At the PBEsol level, Ti diffusion along the coincidence interface of Cu(111) with Ta-terminated WC-type TaN(0001) (matched at 4:3 surface cells, rotated by 30°, TaN strained by -0.6% and -0.6%) (remark: the same calculation in r2SCAN missed its lab check; an idealized interface) shows a migration barrier of the pair of substitutional Ti and a vacancy on Cu sites (along [-101]) of 0.72 eV and a migration barrier of the pair of substitutional Ti and a vacancy on Cu sites (along [1-21]) of 0.72 eV.